Computed values

| Formula | System | Method | Remark | Result |
|---|---|---|---|---|
| a Si vacancy near the interface of SiO2 on Si0.75Ge0.25(110) strained to Si | 4.7 Å into the Si0.75Ge0.25 from interface 1, at a site bonded to 1 Ge + 3 Si | HSE06 hybrid DFT | one site in one model; this method missed its lab check | vertical transition level relative to the valence band maximum of Si$_{0.75}$Ge$_{0.25}$, q = 0 → -1 0.85 eV; relaxation energy after the vertical transition from charge 0 to -1 0.21 eV; vertical transition level relative to the valence band maximum of Si$_{0.75}$Ge$_{0.25}$, q = -1 → 0 0.40 eV; relaxation energy after the vertical transition from charge -1 to 0 0.23 eV; configuration coordinate displacement ΔQ for the 0/-1 transition 4.1 amu^½ Å |
| Ge vacancy near the interface of pseudomorphic Si on Si0.75Ge0.25(001) | 2.1 Å into the Si$_{0.75}$Ge$_{0.25}$ from interface 1, site bonded to 4 Si | HSE06 hybrid DFT | one site in one model; one charge is only metastable; this method missed its lab check | vertical transition level relative to the valence band maximum of Si$_{0.75}$Ge$_{0.25}$, q = +2 → +1 -0.02 eV; relaxation energy after the vertical transition from charge +2 to +1 0.13 eV; vertical transition level relative to the valence band maximum of Si$_{0.75}$Ge$_{0.25}$, q = +1 → +2 -0.32 eV; relaxation energy after the vertical transition from charge +1 to +2 0.17 eV; configuration coordinate displacement ΔQ for the +2/+1 transition 4.7 amu^½ Å |